Calculated properties

[r2SCAN meta-GGA] RuSi (space group Pm-3m), interstitial Ga (Gaᵢ) diffusion: magnetic moment of the gallium atom in the minimum-energy configuration = 0 μB, relaxation volume Ω_rel of the lowest-energy state = 26.1 Å³, shortest Ga–Ru interatomic distance in the most stable configuration = 2.59 Å, shortest Ga–Si interatomic distance in the most stable configuration = 2.70 Å